DFT results

amorphous multicomponent oxide with In, Ga and Zn cations in a mole ratio of 1:3:2, O atom (bonded to 2 Ga and 1 Zn at 1.82 to 1.99 Å), melt-quench model no. 4, without defects by r²SCAN (remark: such values missed their lab check; a learned potential made the glass) → C_Q (e²qQ/h) of ¹⁷O 5.26 MHz, η_Q 0.21
amorphous multicomponent oxide with In, Ga and Zn cations in a mole ratio of 1:2:1, O atom (bonded to 1 In, 1 Ga and 2 Zn; 3.44 Å from the defect) at interstitial H (charge +1; as a hydroxyl; nearest metals Ga at 2.4 Å, Ga at 2.4 Å, Ga at 2.7 Å, Ga at 2.8 Å and Ga at 3.2 Å) by HSE06 on r2SCAN geometries (remark: such values missed their lab check; a learned potential made the glass; includes a lasting rearrangement of the glass) → C_Q (e²qQ/h) of ¹⁷O -3.04 MHz
a-InGaZnO4 cooled at a rate of 3 × 10¹² K/s, O atom (bonded to 2 In and 1 Ga; 3.02 Å from the defect) at an O vacancy holding two H (charge +2; as one H on metal and a hydroxyl; the missing O was bonded to 2 In and 1 Zn; nearest metals In at 2.1 Å, Zn at 2.1 Å, In at 2.2 Å, Ga at 2.9 Å and Zn at 3.4 Å) by LAK on r2SCAN geometries (remark: such values missed their lab check; a learned potential made the glass) → C_Q (e²qQ/h) of ¹⁷O 4.64 MHz
amorphous In-Ga-Zn oxide (In:Ga:Zn = 2:3:1), O atom (bonded to 1 In, 1 Ga and 1 Zn at 1.84 to 2.04 Å), defect-free, quenched sample 1 by HSE06 on r2SCAN geometries (remark: such values missed their lab check; a learned potential made the glass) → C_Q (e²qQ/h) of ¹⁷O 5.39 MHz
a-GaZnO (Ga:Zn = 2:1), O atom (bonded to 1 Ga and 2 Zn at 1.82 to 1.96 Å), melt-quench model no. 1, without defects by r2SCAN with semicore states (remark: such values missed their lab check; a learned potential made the glass) → C_Q (e²qQ/h) of ¹⁷O -4.44 MHz
amorphous In-Ga-Zn oxide (In:Ga:Zn = 1:3:6), O atom (bonded to 1 Ga and 3 Zn; 3.93 Å from the defect) at interstitial H (charge -1; as H on metal; nearest metals Ga at 1.6 Å, Zn at 2.1 Å, In at 2.7 Å, Zn at 3.2 Å and Ga at 3.3 Å) by HSE06 on r2SCAN geometries (remark: such values missed their lab check; a learned potential made the glass; usually not the lowest form at this charge; includes a lasting rearrangement of the glass) → C_Q (e²qQ/h) of ¹⁷O -3.02 MHz
amorphous In-Ga-Zn oxide (In:Ga:Zn = 3:1:2), O atom (bonded to 3 In and 1 Zn; 3.88 Å from the defect) at an O vacancy holding one H (charge -1; as H on metal; the missing O was bonded to 2 In and 1 Ga; nearest metals Ga at 1.8 Å, In at 2.2 Å, In at 2.4 Å, Ga at 3.4 Å and Zn at 3.5 Å) by HSE06 on r2SCAN geometries (remark: such values missed their lab check; a learned potential made the glass; it may ionize in a larger cell; metals trap two of the electrons, and in HSE06 such forms are almost never as stable as charge +1) → C_Q (e²qQ/h) of ¹⁷O -1.54 MHz
amorphous In-Ga oxide (In:Ga = 3:1), O atom (bonded to 1 In and 2 Ga; 2.74 Å from the defect) at an O vacancy holding two H (charge +2; as one H on metal and a hydroxyl; the missing O was bonded to 1 In and 2 Ga; nearest metals In at 1.8 Å, Ga at 1.8 Å, Ga at 2.7 Å, Ga at 2.9 Å and Ga at 3.5 Å) by r²SCAN (remark: such values missed their lab check; a learned potential made the glass) → C_Q (e²qQ/h) of ¹⁷O 4.93 MHz, η_Q 0.57
amorphous multicomponent oxide with In, Ga and Zn cations in a mole ratio of 5:1:3, O atom (bonded to 3 In and 1 Zn; 3.74 Å from the defect) at an O vacancy (charge 0; the missing O was bonded to 4 In; nearest metals In at 1.8 Å, In at 2.2 Å, In at 2.3 Å, In at 2.5 Å and In at 3.7 Å) by LAK on r2SCAN geometries (remark: such values missed their lab check; a learned potential made the glass) → C_Q (e²qQ/h) of ¹⁷O 2.23 MHz
amorphous multicomponent oxide with In, Ga and Zn cations in a mole ratio of 1:1:4, O atom (bonded to 1 In and 3 Zn; 2.93 Å from the defect) at an O vacancy holding one H (charge +1; as H on metal; the missing O was bonded to 1 In, 1 Ga and 1 Zn; nearest metals In at 1.8 Å, Zn at 2.5 Å, Ga at 2.6 Å, In at 3.2 Å and Zn at 3.4 Å) by r²SCAN (remark: such values missed their lab check; a learned potential made the glass; the sign means little, as η is near 1) → C_Q (e²qQ/h) of ¹⁷O 2.51 MHz, η_Q 0.91
a-InZnO (In:Zn = 1:3), O atom (bonded to 2 In and 2 Zn; 3.98 Å from the defect) at interstitial H (charge -1; as a hydroxyl; nearest metals Zn at 2.4 Å, Zn at 2.5 Å, Zn at 2.6 Å, Zn at 2.6 Å and Zn at 2.7 Å) by r²SCAN (remark: such values missed their lab check; a learned potential made the glass; it may ionize in a larger cell; metals trap two of the electrons, and in HSE06 such forms are almost never as stable as charge +1) → C_Q (e²qQ/h) of ¹⁷O 3.35 MHz, η_Q 0.23
amorphous multicomponent oxide with In, Ga and Zn cations in a mole ratio of 1:1:2, O atom (bonded to 1 Ga and 3 Zn; 3.28 Å from the defect) at an O vacancy holding one H (charge +1; as H on metal; the missing O was bonded to 1 In, 1 Ga and 2 Zn; nearest metals Zn at 1.9 Å, Ga at 1.9 Å, In at 2.2 Å, Zn at 2.4 Å and In at 3.4 Å) by r²SCAN (remark: such values missed their lab check; a learned potential made the glass) → C_Q (e²qQ/h) of ¹⁷O 2.15 MHz, η_Q 0.67
amorphous multicomponent oxide with In, Ga and Zn cations in a mole ratio of 4:2:3, O atom (bonded to 3 Ga and 1 Zn; 3.95 Å from the defect) at interstitial H (charge +1; as a hydroxyl; nearest metals Zn at 2.5 Å, In at 2.6 Å, In at 2.9 Å, In at 3.1 Å and Ga at 3.2 Å) by r²SCAN (remark: such values missed their lab check; a learned potential made the glass) → C_Q (e²qQ/h) of ¹⁷O 2.69 MHz, η_Q 0.73
a-InGaO (In:Ga = 1:5), O atom (bonded to 3 Ga; to 1 In and 3 Ga without the defect; 3.47 Å from the defect) at interstitial H (charge +1; as a hydroxyl; nearest metals Ga at 2.3 Å, Ga at 2.4 Å, Ga at 2.5 Å, Ga at 2.8 Å and Ga at 3.4 Å) by LAK on r2SCAN geometries (remark: such values missed their lab check; a learned potential made the glass; includes a lasting rearrangement of the glass; the sign means little, as η is near 1) → C_Q (e²qQ/h) of ¹⁷O -1.97 MHz
amorphous multicomponent oxide with In, Ga and Zn cations in a mole ratio of 5:1:6, O atom (bonded to 1 Ga and 3 Zn; 2.60 Å from the defect) at interstitial H (charge -1; as a hydroxyl; nearest metals Zn at 2.5 Å, In at 2.6 Å, In at 2.6 Å, Ga at 2.7 Å and Zn at 2.9 Å) by HSE06 on r2SCAN geometries (remark: such values missed their lab check; a learned potential made the glass; it may ionize in a larger cell; metals trap two of the electrons, and in HSE06 such forms are almost never as stable as charge +1) → C_Q (e²qQ/h) of ¹⁷O -2.80 MHz
amorphous multicomponent oxide with In, Ga and Zn cations in a mole ratio of 2:1:1, O atom (bonded to 3 In and 1 Zn; to 2 In and 1 Zn without the defect; 2.61 Å from the defect) at interstitial H (charge -1; as H on metal; nearest metals In at 1.8 Å, Zn at 1.9 Å, Zn at 1.9 Å, Zn at 2.3 Å and Ga at 3.2 Å) by HSE06 on r2SCAN geometries (remark: such values missed their lab check; a learned potential made the glass; usually not the lowest form at this charge) → C_Q (e²qQ/h) of ¹⁷O -1.55 MHz